DFT results

Hf6AuGa (space group Pm-3) was studied in r²SCAN, where its calculated energy band gap equals 0.00 eV.
C$_{12}$H$_{14}$O$_2$ (space group P$\bar{1}$, No. 2) was studied in HSE, where its calculated energy band gap equals 5.68 eV.